DFT results

## Al₃Pt₂ [P3̄m1], neutral point defect Al_Pt, cell size N_atoms = 30
DFT-PBEsol results
DOS within ~0.4 eV of E_F: 0.190 states/eV per atom

## SnO, neutral Sn vacancy in a sheet, 36-atom cell, O-rich
DFT-PBEsol results
remark: doubtful
formation enthalpy: 0.60 eV

## NiCo₃B₂ [Fmm2], (110) surface, slab thickness = 7.2 Å
DFT-PBE results
WF: 4.67 eV

## Li₂ClBr [R3̄m], neutral point defect V_Li, cell size N_atoms = 28
DFT-PBE results
remark: doubtful: the moment doesn't fit the electron count, so bands are partly filled on this k-mesh
total spin magnetic moment of the cell: 0.650 μB
largest local magnetic moment (spin contribution): 0.082 μB

## W2MoSi6 [Fmmm], neutral H interstitial, 27-atom cell
optB88-vdW results
DOS within ~0.4 eV of E_F: 0.152 states/eV per atom

## nickel germanide (NiGe), (010) slab, ca. 10 Å thick, outermost nickel exchanged for cobalt
DFT-PBE results
WF: 4.58 eV

## AlCuCo₂, (001) slab, ≈8-Å-thick layer, indices in the ordered crystal's lattice basis
DFT-PBEsol results
DOS within ~0.2 eV of E_F: 1.037 states/eV per atom
spin polarisation near the Fermi level: -48.81 %
largest local magnetic moment (spin contribution): 1.381 μB

## Fe2Ni [Immm], neutral Fe-on-Ni antisite, 27-atom cell, Fe-rich
PET-OMat-S (machine-learned potential) results
formation enthalpy: 0.35 eV